Calculated properties

Formula & Method & Shortest distance across [Å] & Interface dipole [eV] \\
\hline
YAg(100) deposited on tetragonal BaTiO$_3$(100) & r²SCAN+rVV10 & 2.30 & -0.79 \\